[r2SCAN+U] TlFe(CO3)2 (space group R-3): Weiss temperature θW = -94 K
[DFT-r2SCAN] Ag2Zn5Ga5 (space group C2/m): average partial charge on silver by Bader partitioning = -0.24 e, average partial charge on zinc by Bader partitioning = 0.10 e, average partial charge on gallium by Bader partitioning = 0.00 e
[r2SCAN + spin-orbit coupling] C18H14Cl4N2O6 (space group P-1): VB spin splitting = 0.00 meV, spin-splitting parameter α of the valence band = 0.00 eV Å, spin-splitting energy ΔE (CB) = 0.00 meV, k-linear conduction-band spin-splitting coefficient = 0.00 eV Å
[DFT-r2SCAN] Ca2NAt (space group R-3m): ab-plane effective electron mass = 0.32 m_0, me* along c = 0.21 m_0
[DFT-r2SCAN] La2Mg3Zn2 (space group C2/m): mean atoms-in-molecules (AIM) basin volume for La = 27.7 Å3, mean atoms-in-molecules (AIM) basin volume for Mg = 17.8 Å3, mean atoms-in-molecules (AIM) basin volume for Zn = 34.5 Å3
[r2SCAN+U] PuTa2O7 (space group C2/m): formation energy = -3.33 eV per atom
[DFT-r2SCAN] Cd5(BO3)3Cl (space group Cm): energy offset between the first and second valence bands = 0.05 eV
[DFT-r2SCAN] K4U3TiN8 (space group C2): hole mass 24° off the ab-plane normal = 21 m_0
[DFT-r2SCAN] Zr6NiC4 (space group Cmcm): average partial charge on zirconium by Bader partitioning = 1.72 e, average partial charge on nickel by Bader partitioning = -1.94 e, average partial charge on carbon by Bader partitioning = -2.10 e
[DFT-r2SCAN] YPt2Ga2 (space group P4/nmm): formation energy = -1.05 eV per atom
[DFT-r2SCAN] CaLa2Cu4Si4 (space group Immm): g(EF) = 0.40 per eV per atom
[DFT-r2SCAN] Ti2AsN (space group R3m) (remark: metallic, and in good metals electrons carry most of the heat): electronic thermal conductivity LσT at 300 K (Wiedemann–Franz) = 31 W m-1 K-1, bulk modulus divided by modulus of rigidity = 1.49, longitudinal elastic wave velocity (vl) = 7.78 km s⁻¹, transverse acoustic velocity = 4.63 km s⁻¹, vm = 5.12 km s⁻¹, Debye temperature θD = 652 K, minimum lattice thermal conductivity κ_min = 1.7 W m-1 K-1
[r2SCAN+rVV10] Ca6GaSb2 (space group P-62m): n(Sb 5p) per atom summed over filled states = 4.9, barycentre of the filled part of the Sb 5p band referenced to the Fermi energy = -2.85 eV
[DFT-HSE06] Sr2P6O17 (space group P21): calculated band gap = 7.49 eV
[r2SCAN+rVV10] BaPdPtBi2 (space group P21/m): barium 5d density of states at the Fermi energy per eV per barium atom = 0.43, palladium 4d density of states at the Fermi energy per eV per palladium atom = 0.37, platinum 5d density of states at the Fermi energy per eV per platinum atom = 0.31, bismuth 6s density of states at the Fermi energy per eV per bismuth atom = 0.048, bismuth 6p density of states at the Fermi energy per eV per bismuth atom = 0.57
[DFT-r2SCAN] AgAu2 (space group Cmcm) (remark: metallic, and in good metals electrons carry most of the heat): bulk modulus divided by modulus of rigidity = 5.27, longitudinal elastic wave velocity (vl) = 3.26 km s⁻¹, transverse acoustic velocity = 1.27 km s⁻¹, vm = 1.44 km s⁻¹, Debye temperature θD = 165 K, minimum lattice thermal conductivity κ_min = 0.48 W m-1 K-1